tetragonal Mg3Sc4Th (P4/mmm)
functional: r2SCAN meta-GGA
thorium electric field gradient (V_zz): -24.5 ×10²¹ V/m²
quadrupole asymmetry parameter for thorium: 0.00
Th quadrupolar coupling constant C_Q (absolute value): 1846 MHz
highest-frequency Th NQR line: 554 MHz

C8H7N3O3S (P-1)
functional: r2SCAN+rVV10 shifted to the HSE06 gap
refractive index in the long-wavelength limit: 1.79
optical permittivity ε_opt: 3.19
real refractive index (589 nm): 1.83
Δn (long-wavelength limit): 0.322
birefringence (λ = 589 nm): 0.362
Abbe number (ν_d): 23

Sb3As (R-3m)
functional: r2SCAN+rVV10
optical absorption per unit volume of a small spherical particle in water between 400 and 700 nm: 2.5 μm²/μm³
optical absorption per unit volume of a small spherical particle in water between 700 and 1350 nm: 0.66 μm²/μm³

Ca2Au3Sn2 (R-3m)
functional: r2SCAN meta-GGA
elastic constant C11: 124 GPa
elastic constant C12: 64.6 GPa
elastic constant C13: 38.3 GPa
elastic constant C33: 84.5 GPa
elastic constant C44: 21.0 GPa
elastic constant C14: -4.1 GPa

Rh4Sn3Ge (Pm)
functional: r2SCAN meta-GGA
germanium electric field gradient (V_zz): 5.58 ×10²¹ V/m²
quadrupole asymmetry parameter for germanium: 0.38
Ge quadrupolar coupling constant C_Q (absolute value): 26.4 MHz
highest-frequency Ge NQR line: 4.35 MHz

monoclinic YbPbBr4 (P2/m)
functional: r2SCAN+rVV10
average Bader volume of Pb: 25.5 Å³
average Bader volume of Yb: 17.0 Å³
average Bader volume of Br: 39.0 Å³

cubic BaLiCl3 (Pm-3m)
functional: r2SCAN + SOC
r2SCAN+SOC band gap: 4.79 eV

tetragonal BiOAt (P4/nmm)
functional: r2SCAN+rVV10 shifted to the HSE06 gap
refractive index in the long-wavelength limit: 2.86
optical permittivity ε_opt: 8.19
real refractive index (589 nm): 3.27
Δn (long-wavelength limit): 0.266
birefringence (λ = 589 nm): 0.478
direct absorption edge (α = 1 μm⁻¹): 2.04 eV

BiCd3GaO6 (R3m)
functional: HSE06 hybrid DFT
calculated E_gap: 1.1 eV

rhombohedral BiYBa2O6 (R-3)
functional: r2SCAN meta-GGA
bismuth electric field gradient (V_zz): 0.85 ×10²¹ V/m²
quadrupole asymmetry parameter for bismuth: 0.00
Bi quadrupolar coupling constant C_Q (absolute value): 8.67 MHz
highest-frequency Bi NQR line: 1.45 MHz
oxygen electric field gradient (V_zz): 8.00 ×10²¹ V/m²
quadrupole asymmetry parameter for oxygen: 0.09

triclinic VMg4N4 (P-1)
functional: r2SCAN meta-GGA
cell volume per atom: 12 Å³/atom

rhombohedral PbNaI3 (R3c)
functional: r2SCAN+rVV10
sodium electric field gradient (V_zz): 0.037 ×10²¹ V/m²
quadrupole asymmetry parameter for sodium: 0.00
Na quadrupolar coupling constant C_Q (absolute value): 0.093 MHz
highest-frequency Na NQR line: 0.046 MHz
lead electric field gradient (V_zz): 0.89 ×10²¹ V/m²
quadrupole asymmetry parameter for lead: 0.00

orthorhombic MoNbTa2S8 (Pmm2)
functional: r2SCAN+rVV10
Mo quadrupolar coupling constant C_Q (absolute value): 3.91 MHz
highest-frequency Mo NQR line: 1.17 MHz

tetragonal AlFeCoSe4 (P4_122)
functional: r2SCAN meta-GGA
effective mass of holes in the a–b plane: 4.5 mₑ
c-axis hole effective mass: 9.5 mₑ

BaZn2Sn2 (I4/mmm)
functional: r2SCAN meta-GGA
shear modulus: 26.6 GPa
E-modulus: 67.9 GPa
Poisson ratio: 0.27
mass density: 6.59 g/cm³
B: 50.0 GPa
universal anisotropy index (5G_V/G_R + K_V/K_R − 6): 0.42
measured: BaZn2Sn2 (CaBe2Ge2 type, P4/nmm): density = 6.63 g/cm³ (measured density)

triclinic VTlNa2Cl6 (P1)
functional: r2SCAN+U+rVV10
enthalpy of formation: -1.6 eV/atom

YbMgAu (Pnma)
functional: r2SCAN meta-GGA
L*: 86
CIELAB a* (+ red, − green): -3
yellowness (b*): 0.00
C* (CIELAB color): 3

orthorhombic Rh3La2Ge5 (Ibam)
functional: r2SCAN meta-GGA
nearest-neighbour bond length d(Rh–Ge): 2.45 angstrom
nearest-neighbour bond length d(La–Ge): 3.06 angstrom

rhombohedral yttrium fluorosulfide (R-3m)
functional: r2SCAN shifted to the HSE06 gap
direct absorption edge (α = 1 μm⁻¹): 4.16 eV
calculated absorption threshold measured from the band-gap energy: 0.77 eV
direct absorption edge (α = 10 μm⁻¹): 4.31 eV
direct-transition absorption coefficient α(589 nm): 0.00 per μm
maximum theoretical PV efficiency for a 0.5-micrometer-thick absorber (direct absorption only): 0.0 %

tetragonal U2RaRb2O7 (I4/mmm)
functional: HSE06 hybrid DFT
calculated minimum direct band gap: 3.78 eV

Ca2AgGa5 (Cmcm)
functional: r2SCAN meta-GGA
nearest-neighbour bond length d(Ag–Ga): 2.54 angstrom
nearest-neighbour Ga–Ga distance: 2.56 angstrom
nearest-neighbour bond length d(Ca–Ga): 3.10 angstrom
nearest-neighbour bond length d(Ca–Ag): 3.24 angstrom

tetragonal Pt9Fe2Mo (P4/mmm)
functional: r2SCAN meta-GGA
molybdenum site moment: 0.63 μB

orthorhombic PdCa2O3 (Immm)
functional: r2SCAN shifted to the HSE06 gap
refractive index at 589 nm for light polarized along a: 2.13
index of refraction for b-polarized light (589 nm): 2.33
n (E ∥ c, λ = 589 nm): 2.32

tetragonal Zn4VTi5 (P4/mmm)
functional: r2SCAN meta-GGA
cell volume per atom: 15 Å³/atom

rhombohedral AuPdCaBa (R3m)
functional: r2SCAN meta-GGA
enthalpy of formation: -0.7 eV/atom

orthorhombic CoSrO2Br (Cmcm)
functional: r2SCAN+U
enthalpy of formation: -2.0 eV/atom

orthorhombic TiFe2Ba3O8 (Ama2)
functional: r2SCAN+U
net spin moment: 0.0 μB per atom

cubic SnIrNiSc (F-43m)
functional: r2SCAN meta-GGA
reflectance dip wavelength: 560 nm
reflectance at the dip: 39 %

tetragonal Ag2MgCa (P4/mmm)
functional: r2SCAN meta-GGA
real part ε_1 of the complex permittivity for 633 nm light: -18
ε_2 at 633 nm: 13

cubic AlAuNiTi (F-43m)
functional: r2SCAN meta-GGA
imaginary dielectric function ε_2 (interband only) at 3 eV: 17
imaginary dielectric function ε_2 (interband only) at 5 eV: 8.8

orthorhombic ZnRbI3 (Cmc2_1)
functional: r2SCAN+rVV10
nearest-neighbour bond length d(Zn–I): 2.58 angstrom
nearest-neighbour bond length d(Rb–I): 3.84 angstrom

monoclinic ZrMn2Tl3Te6 (C2/m)
functional: r2SCAN+rVV10
density of states at the Fermi level with spin-orbit coupling: 0.30 per eV per atom